r²SCAN gives the (010) surface of Li2GaAlO4 (C2/m) (7.1 Å film) (remark: doubtful: it includes the strain energy of another functional's geometry) a surface energy σ of 2.02 J/m2.

PBE gives a (100) slab of rutile VO$_2$ (P4$_2$/mnm, #136) (11.5 Å film) a surface energy σ of 0.46 J/m2.

PBEsol gives a (11-20) slab of wurtzite AlN (4.7 Å film) (remark: doubtful: it includes the strain energy of another functional's geometry) a surface energy σ of 2.47 J/m2.

PET-OMat-S (machine-learned potential) gives the (001) surface of PdBiSb (P-1) (19.0 Å film) a surface energy σ of 0.26 J/m2.